DFT results

## Zr$_5$Pb$_3$O (zirconium lead oxide) [P6$_3$/mcm, #193]
r2SCAN meta-GGA results
wavenumber shift per unit pressure of the highest-lying mode: 6.8 cm-1/GPa
Grüneisen parameter γ$_i$ of the highest-wavenumber mode: 2.40
γ$_{min}$ for phonon modes with ω ≥ 50 cm-1: 1.2
B$_0$: 118 GPa